First-principles data

Calculations on C5H7N3O2 (P-1) with r²SCAN+rVV10 yield a valence-band separation Ev1 − Ev2 of 0.19 eV.
Calculations on InLa5Te4 (I4/m) with r²SCAN+rVV10 yield a V/N of 34 Å^3/atom.
With r²SCAN+rVV10, we obtain for NaSrTmCl6 (P-31c) a nearest-neighbour bond length d(Tm–Cl) of 2.60 Å, a nearest-neighbour bond length d(Na–Cl) of 2.84 Å and a nearest-neighbour bond length d(Sr–Cl) of 2.88 Å.
Calculations on PtLaCa2Ba (P4/mmm) with DFT (r2SCAN) yield a n(Pt 5d) per atom summed over filled states of 9.2 and an occupied Pt 5d band center relative to the Fermi level of -3.51 eV.
With r²SCAN shifted to the HSE06 gap, we obtain for UCs2As2O9 (Pmmn) a RI (long-wavelength limit) of 1.67, an electronic contribution to the dielectric constant of 2.79, a real part of the complex refractive index at 589 nm of 1.69, an optical anisotropy Δn in the long-wavelength limit of 0.074, a double refraction for 589 nm light of 0.072 and a reciprocal dispersive power of 49.
Calculations on Sr2Pd3Pt (R-3m) with DFT (r2SCAN) yield a second-order elastic constant C11 of 151 GPa, a second-order elastic constant C12 of 75.9 GPa, a second-order elastic constant C13 of 69.7 GPa, a second-order elastic constant C33 of 171 GPa, a second-order elastic constant C44 of 36.0 GPa and a second-order elastic constant C14 of 7.0 GPa.
Calculations on AgRbB2Cl8 (R-3) with r²SCAN+rVV10 yield an effective hole mass parallel to the ab plane of 2.7 m0 and a hole effective mass along [001] of 27 m0.
With DFT (r2SCAN), we obtain for ZnRhTeO6 (P-31c) a ρλ along the worst axis of 54.8 ×10⁻¹⁶ Ω m² and a spin polarisation of the current of -100 %.
Calculations on LaCa3As3 (P2_13) with hybrid DFT (HSE06) yield a calculated VBM–CBM gap of 1.7 eV.
Calculations on ordered Cs1.5Rb0.5Po (P-4m2) with r²SCAN+rVV10 shifted to the HSE06 gap yield a RI (long-wavelength limit) of 1.97, an electronic contribution to the dielectric constant of 3.89, a real part of the complex refractive index at 589 nm of 2.15, an optical anisotropy Δn in the long-wavelength limit of 0.001, a double refraction for 589 nm light of 0.001 and a direct absorption edge (α = 1 μm⁻¹) of 2.55 eV.
Calculations on BaTi2P4O14 (C2/c) with r²SCAN+U yield a second-order elastic constant C46 of 10.3 GPa.
Calculations on Sn2In4Ba (P4_2/mnm) with DFT (r2SCAN) yield a modulus of elasticity in shear of 6.3 GPa, a Young's modulus of 18.0 GPa, a negative ratio of transverse to axial strain of 0.42, a mass density of 6.53 g/cm³, a bulk modulus of 36.2 GPa and a universal elastic anisotropy (AU) of 12.
With DFT (r2SCAN), we obtain for AlInZnO4 (Cmcm) a n(Zn 3d) per atom summed over filled states of 9.9, an occupied Zn 3d band centre relative to the VBM of -4.71 eV, a n(In 5s) per atom summed over filled states of 0.5, an occupied In 5s band centre relative to the VBM of -5.42 eV, a n(In 5p) per atom summed over filled states of 0.7 and an occupied In 5p band centre relative to the VBM of -3.86 eV.
With DFT (r2SCAN), we obtain for CuSr2O4 (I4/mmm) a modulus of elasticity in shear of 67.0 GPa, a Young's modulus of 170 GPa, a negative ratio of transverse to axial strain of 0.27, a mass density of 5.54 g/cm³, a bulk modulus of 121 GPa and a universal elastic anisotropy (AU) of 0.12.
Calculations on AmBaCl6 (R-3) with r²SCAN+rVV10 yield an effective mass of electrons of 11.00 m0.
With DFT (r2SCAN), we obtain for ZrGeO4 (I41/a) a second-order elastic constant C11 of 421 GPa, a second-order elastic constant C12 of 179 GPa, a second-order elastic constant C13 of 140 GPa, a second-order elastic constant C33 of 320 GPa, a second-order elastic constant C44 of 79.4 GPa and a second-order elastic constant C66 of 108 GPa.
Calculations on Pt12PdV3 (P4/mmm) with DFT (r2SCAN) yield a formation energy of -0.4 eV/atom.
With r²SCAN+U, we obtain for V2Ni2O7 (C2/m) an energy separation to the next valence band of the same spin of 0.03 eV.
Calculations on AgPt4Pd7 (P-3m1) with DFT (r2SCAN) yield a magnetization M of 0.3 μ_B/atom.
Calculations on MoV2Ti2 (C2/m) with DFT (r2SCAN) yield a d(log moment)/d(log volume) of 17.4 and a bulk modulus of 127 GPa.
With r²SCAN+rVV10, we obtain for MgCsSbCl6 (P312) a nearest-neighbour bond length d(Mg–Cl) of 2.51 Å, a nearest-neighbour bond length d(Sb–Cl) of 2.66 Å and a nearest-neighbour bond length d(Cs–Cl) of 3.43 Å.
Calculations on Mo16GdO44 (P1) with r²SCAN+U yield a formation energy of -2.0 eV/atom.
With DFT (r2SCAN), we obtain for Nb4Ta5 (Fmmm) a modulus of elasticity in shear of 51.9 GPa, a Young's modulus of 143 GPa, a negative ratio of transverse to axial strain of 0.38, a mass density of 13.1 g/cm³, a bulk modulus of 191 GPa and a universal elastic anisotropy (AU) of 0.07.
Calculations on PdRhCoTa (Pmmm) with DFT (r2SCAN) yield an average Ta Bader charge of 1.48 e, an average Co Bader charge of -0.04 e, an average Rh Bader charge of -0.74 e and an average Pd Bader charge of -0.70 e.
With r²SCAN shifted to the HSE06 gap, we obtain for AuScS2 (R3m) a calculated blueshift of the absorption onset from the bandgap of 0.91 eV, a direct absorption edge (α = 10 μm⁻¹) of 2.47 eV, a direct absorption coefficient at 589 nm of 0.00 per μm and an ideal solar cell efficiency for a 0.5 μm thick absorber with direct absorption only of 7.9 %.
With r²SCAN+rVV10 shifted to the HSE06 gap, we obtain for C10H18 (P2_1/c) a direct absorption edge (α = 1 μm⁻¹) of 6.10 eV, a calculated blueshift of the absorption onset from the bandgap of 0.21 eV, a direct absorption edge (α = 10 μm⁻¹) of 6.11 eV, a direct absorption coefficient at 589 nm of 0.00 per μm and an ideal solar cell efficiency for a 0.5 μm thick absorber with direct absorption only of 0.0 %.
With DFT (r2SCAN), we obtain for AlGaZn2Zr2 (P-6m2) an absolute value of eQV_zz/h at the gallium nucleus of 22.1 MHz, a highest-frequency Ga NQR line of 11.1 MHz, a principal component of the electric field gradient at the aluminum site of 1.86 ×10²¹ V/m², a (Vxx − Vyy)/Vzz at the Al site of 0.00, an absolute value of eQV_zz/h at the aluminum nucleus of 6.60 MHz and a highest-frequency Al NQR line of 1.98 MHz.
Calculations on PdRbIO6 (P312) with DFT (r2SCAN) yield a density-of-states mass of conduction electrons of 6.5 m0, a Nc at 300 K of 4.1e+20 per cm³, an energy separation to the next conduction band of 0.42 eV, an effective mass (holes) of 6.7 m0, a mdh* of 9.9 m0 and a Nv at 300 K of 7.8e+20 per cm³.
Calculations on LaCuIn2 (I4/mmm) with DFT (r2SCAN) yield a nearest-neighbour bond length d(Cu–In) of 2.88 Å, a nearest-neighbour bond length d(La–Cu) of 2.99 Å and a nearest-neighbour bond length d(La–In) of 3.36 Å.
Calculations on ZnAg3F6 (P2_1/c) with DFT (r2SCAN) yield an average Ag Bader charge of 0.95 e, an average Zn Bader charge of 1.53 e and an average F Bader charge of -0.73 e.
Calculations on Rh5Sc3 (Cmmm) with DFT (r2SCAN) yield a second-order elastic constant C11 of 216 GPa, a second-order elastic constant C12 of 152 GPa, a second-order elastic constant C13 of 144 GPa, a second-order elastic constant C22 of 231 GPa, a second-order elastic constant C23 of 124 GPa and a second-order elastic constant C33 of 233 GPa.
With DFT (r2SCAN), we obtain for Y2Ta2GeSi (P4mm) an ε2^inter(0.5 eV) of 24, an ε2^inter(0.75 eV) of 21, an ε2^inter(1 eV) of 17, an ε2^inter(1.25 eV) of 16, an ε2^inter(1.5 eV) of 17 and an ε2^inter(2 eV) of 18.